| Compound | Space group | System | Method | Remark | Result |
|---|---|---|---|---|---|
| MgScIr4Ga2 | P4/mmm | - | r2SCAN meta-GGA | - | DOS within ~0.4 eV of EF 0.194 states/eV per atom |
| Sc4Ru2GaSn | R-3m | Va_Sn× center, cell size N_atoms = 32 | r2SCAN meta-GGA | - | DOS within ~0.4 eV of EF 0.498 states/eV per atom |
| Ta2AuAl | Immm | Pt_Au center, site fraction 1/9 | HISS | - | DOS within ~0.4 eV of EF 0.431 states/eV per atom |
| Sn6As2Se3S | P-1 | Va_Se× center (site 2 of 2), 36-atom simulation cell, with respect to the elemental phases | HSE06 hybrid DFT | doubtful: it includes the strain energy of another functional's geometry | ΔEf 0.81 eV |
| TiPd | P21/m | (010) surface, 9.0 Å film | MS-PBEl | - | work function 4.08 eV |
| SrCaY4O8 | Amm2 | - | SevenNet-0 (machine-learned potential) | - | ΔHf -3.33 eV/atom |
| BaCo2P4 | I4/mmm | Fe_Co center, site fraction 1/8 | HSE06 hybrid DFT | doubtful: it includes the strain energy of another functional's geometry | energy of substitution 0.74 eV |
| (1 1 0) MgPd2Cu surface | Fm-3m | 8.6 Å slab | r2SCAN meta-GGA | - | DOS within ~0.2 eV of EF 0.236 states/eV per atom |